[PBEsol on HSE06 geometries] HfZrO4 in Pc, Si on Hf's site next to W on Hf's site, polar orthorhombic phase, Hf and Zr in alternate (001) planes, charge 0, spin 1, about C1 symmetry, nucleus: Zr with 7 O at 2.11 to 2.30 Å, 3.36 Å from the atom with the most spin: spin-up minus spin-down electron count in the atom's Voronoi cell = 0.018 electrons
[DFT (r2SCAN)] amorphous In-Ga-Zn oxide (In:Ga:Zn = 2:1:2), O atom (bonded to 2 In and 2 Zn; 2.96 Å from the defect) at an O vacancy holding one H (charge +1; as H on metal; the missing O was bonded to 1 Ga and 3 Zn; nearest metals Zn at 2.0 Å, Zn at 2.2 Å, Ga at 2.3 Å, Zn at 2.7 Å and Zn at 3.3 Å) (remark: such values missed their lab check; a learned potential made the glass): ¹⁷O QCC (C_Q) = 3.75 MHz, electric field gradient asymmetry parameter = 0.61